## InZnCsCl$_6$ (P312), neutral point defect $\mathrm{Vac_{Cl}}$, 27-atom supercell, referenced to the pure elements
mBEEF results
remark: doubtful: it includes the strain energy of another functional's geometry
formation energy: 2.6 eV

## NiFeHf$_6$ (C2/m), neutral point defect $\mathrm{H_{i}}$, 32-atom supercell, referenced to the pure elements
r2SCAN results
formation energy: -0.7 eV